DFT results

At the PBEsol level, the (10-11) surface of Fe4Ni intermetallic (No. 166) (8.4 Å thick film) shows a surface energy σ of 3.15 J m-2. According to r²SCAN, a titanium-for-hafnium substitution (TiHf) (16-fold site) in HfCr3 intermetallic (No. 12) (1/9 substitution) has an a-axis lattice constant of 8.617 Å, a unit-cell parameter b of 4.974 Å, a c-axis lattice parameter of 8.323 Å, an avg. dopant–NN distance (16 neighbors) of 2.931 Å and a lattice volume change on a per-atom basis of -0.809 %. At the PBEsol level, the (100) surface of Sn4PSe3 (I4/mmm) (8.7 Å film) shows a DOS near E_F (about ±0.2 eV) of 0.481 states/eV per atom. At the MACE-MPA-0 (machine-learned potential) level, the (010) surface of PtAl3 (Pnma) (11.5 Å film) shows a surface energy σ of 1.33 J m-2. According to r²SCAN, a platinum-for-aluminum substitution (PtAl) in A15 Nb3Al (No. 223) (Pt doping level: 12.5%) has an a-axis lattice constant of 5.181 Å, an avg. dopant–NN distance (12 neighbors) of 2.905 Å and a lattice volume change on a per-atom basis of -0.215 %. According to SG4, the (100) surface of TaNb5W2 intermetallic (No. 139) (11.4 Å thick film) (remark: doubtful: it includes the strain energy of another functional's geometry) has a surface energy σ of 2.73 J m-2. At the PBEsol level, a molybdenum-for-germanium substitution (MoGe) (site 1 of 3) in iridium germanide (IrGe4) (No. 152) (1/24 substitution) shows a substitution energy of 1.15 eV. At the r²SCAN level, the (100) surface of FrCuO (Cmcm) (6.1 Å film) shows an ionization potential (IP) of 1.81 eV. At the r²SCAN level, the (010) surface of Lu2S2Te (No. 71) (7.8 Å thick film) shows a surface energy σ of 0.48 J m-2. At the PBEsol level, a neutral lead-site vacancy (VPb) in a sheet of indium lead fluoride (In2PbF4) (vs. pure elements, 28 atoms/cell) (remark: doubtful) shows a formation energy of 3.00 eV. At the HSE06 level, scandium cobalt arsenide (Sc5Co2As) (No. 69) shows a DOS near E_F (about ±0.4 eV) of 0.740 states/eV per atom. At the HSEsol level, the (010) surface of yttrium iridium silicide (YIrSi) (No. 62) (8.4 Å thick film) shows a work function of 3.72 eV.